Simulation summary

TaFe4Au [F-43m] / HSE06 (remark: doubtful; without LO-TO splitting) / ω_max(Γ): 417 1/cm
Ag₃HfF₇ [Cm, monoclinic] / PBEsol (remark: without LO-TO splitting) / ω_max(Γ): 553 1/cm
FrRbNaSb [P-3m1, trigonal] / PBEsol (remark: without LO-TO splitting) / ω_max(Γ): 137 1/cm
Cd₃SnSi₂O₈ [C2/m, monoclinic] / SevenNet-l3i5 (machine-learned potential) (remark: without LO-TO splitting) / ω_max(Γ): 863 1/cm